DFT results

MgNi3C [Pm-3m] by RPBE -> site-resolved spin magnetic moment of Ni 0.00 μ_B
inverse spinel Fe2NiO4 [Imma] by r2SCAN+D4 -> site-resolved spin magnetic moment of Ni 1.56 μ_B, site-resolved spin magnetic moment of Fe 3.83 μ_B [lab value: Fe2NiO4 (Fd-3m): ordered moment 2.22 μB (for Ni, octahedral site, neutron diffraction), ordered moment 4.73 μB (for Fe, octahedral site, neutron diffraction)]